Calculated properties

- amorphous form of InGaZnO4, In atom (bonded to 5 O; 2.27 Å from the defect) at an O vacancy (charge +2; the missing O was bonded to 3 In and 1 Zn; nearest metals Zn at 1.7 Å, In at 2.2 Å, In at 2.3 Å, Ga at 3.1 Å and Ga at 3.3 Å): HSE06 on r2SCAN geometries (remark: such values missed their lab check, which had only other elements; a learned potential made the glass; includes a lasting rearrangement of the glass) ¹¹⁵In nuclear quadrupole coupling constant (C_Q) 230 MHz